Simulation summary

- rock-salt MgO, N$_{\mathrm{O}}$-Ti$_{\mathrm{Mg}}$ complex, ground-state configuration in each charge state: HSE06 (remark: the supercell may bias an open shell's anisotropy; not checked against measurements) minimum dE_f/dε over defect orientations for biaxial tensile strain in the (001) plane, q = -1, E$_{F}$ at the VBM -129 meV/%, upper bound over defect orientations of the formation energy change per unit tensile biaxial strain in the (001) plane, charge -1, Fermi level at VBM -94 meV/%, lowest slope of formation energy vs. tensile strain among defect orientations, uniaxial stress along [110], charge -1, Fermi level at the valence band maximum -62 meV/%, max. dE_f/dε over orientations (uniaxial stress ∥ [110], tensile ε > 0, q = -1, E$_{F}$ = E$_{VBM}$) -45 meV/%
- gas-phase reaction RhH$_{2}$Cl + H$_{2}$ → RhH$_{3}$ + HCl: ωB97X-D3(BJ) newly formed Rh–H bond distance in product 1 1.51 Å, Mayer bond order of the new Rh-H bond in the first product 0.96, Hirshfeld atomic charge of rhodium in product 1 0.23 e, H-Cl distance (new bond, second product) 1.28 Å, Mayer's bond order for the new hydrogen-chlorine bond in the second-listed product 0.99